Simulation summary

| Formula | Space group | Case | Theory | Remark | Result |
|---|---|---|---|---|---|
| Mo₃RbS₃ | P6₃/m, hexagonal | manganese-for-molybdenum substitution (MnMo), 16.7% Mn substitution | PBEsol+DMFT | - | largest persistent d-electron local moment in the paramagnet 1.457 μB; largest instantaneous d-shell moment m_inst 2.360 μB |
| AsMnOSc | P4/nmm, tetragonal | neutral oxygen-site vacancy (VO), 32-atom supercell | PBEsol+DMFT | - | largest persistent d-electron local moment in the paramagnet 3.429 μB; largest instantaneous d-shell moment m_inst 3.608 μB |
| BaP₂Ti | P4/nmm, tetragonal | - | PBEsol+DMFT | - | largest persistent d-electron local moment in the paramagnet 0.059 μB; largest instantaneous d-shell moment m_inst 1.517 μB; quasiparticle mass enhancement factor m*/m_b 1.032 |
| Ni2SSe3 | C2/m | - | PBEsol+DMFT | - | largest persistent d-electron local moment in the paramagnet 0.098 μB; largest instantaneous d-shell moment m_inst 1.090 μB; quasiparticle mass enhancement factor m*/m_b 1.153 |
| LaMnAl3 | Pm-3m | - | PBEsol+DMFT | - | largest persistent d-electron local moment in the paramagnet 0.251 μB; largest instantaneous d-shell moment m_inst 1.853 μB; quasiparticle mass enhancement factor m*/m_b 1.229 |
| MgNi3F8 | R-3m | - | PBEsol+DMFT | - | largest persistent d-electron local moment in the paramagnet 1.933 μB; largest instantaneous d-shell moment m_inst 1.950 μB |
| AlAu₄Ti₃ | I4/mmm, tetragonal | - | PBEsol+DMFT | - | largest persistent d-electron local moment in the paramagnet 0.568 μB; largest instantaneous d-shell moment m_inst 1.729 μB; quasiparticle mass enhancement factor m*/m_b 1.461 |
| BCrZr | P4/nmm, tetragonal | (001) facet, d_slab = 6.7 Å | PBEsol+DMFT | - | largest persistent d-electron local moment in the paramagnet 0.166 μB; largest instantaneous d-shell moment m_inst 1.858 μB; quasiparticle mass enhancement factor m*/m_b 1.087 |
| Mg₃Pd₂RhY₃ | P6̄2m, hexagonal | (101̄0) facet, d_slab = 6.3 Å | PBEsol+DMFT | - | largest persistent d-electron local moment in the paramagnet 0.023 μB; largest instantaneous d-shell moment m_inst 1.025 μB; quasiparticle mass enhancement factor m*/m_b 1.011 |
| Mn2Rh3Ge | - | (010) film, about 13 Å thick (on the ordered crystal's own axes), with Re for the outermost Mn | PBEsol+DMFT | - | largest persistent d-electron local moment in the paramagnet 3.950 μB; largest instantaneous d-shell moment m_inst 4.051 μB |
| Fe₇Ir | P4/mmm, tetragonal | indium-for-iridium substitution (InIr), sublattice concentration 1/4 | PBEsol+DMFT | - | largest persistent d-electron local moment in the paramagnet 2.196 μB; largest instantaneous d-shell moment m_inst 2.565 μB |
| Fe2Ir | Cmcm | - | PBEsol+DMFT | not the ground state | largest persistent d-electron local moment in the paramagnet 0.628 μB; largest instantaneous d-shell moment m_inst 1.972 μB; quasiparticle mass enhancement factor m*/m_b 1.656 |
| CsP₂Ru₂ | I4/mmm, tetragonal | - | PBEsol+DMFT | - | largest persistent d-electron local moment in the paramagnet 0.075 μB; largest instantaneous d-shell moment m_inst 1.457 μB; quasiparticle mass enhancement factor m*/m_b 1.111 |
| CoInMn₂ | F4̄3m, cubic | lead-for-indium substitution (PbIn), sublattice concentration 1/8 | PBEsol+DMFT | - | largest persistent d-electron local moment in the paramagnet 3.292 μB; largest instantaneous d-shell moment m_inst 3.507 μB |
| Ag₃Co₂Cu | P3m1, trigonal | - | PBEsol+DMFT | - | largest persistent d-electron local moment in the paramagnet 1.531 μB; largest instantaneous d-shell moment m_inst 1.834 μB; quasiparticle mass enhancement factor m*/m_b 5.079 |
| Fe₅Ir | P4/mmm, tetragonal | (101) facet, d_slab = 10.7 Å | PBEsol+DMFT | - | largest persistent d-electron local moment in the paramagnet 2.751 μB; largest instantaneous d-shell moment m_inst 2.906 μB |